DFT results

Within r2SCAN+rVV10, Sr2InBiP (space group No. 11) is found to have a density of states at the Fermi energy of 0.41 per eV per atom.

Within r²SCAN, Sc6TeSe2S3 (space group No. 12) is found to have a volume of 19.8 Å^3/atom.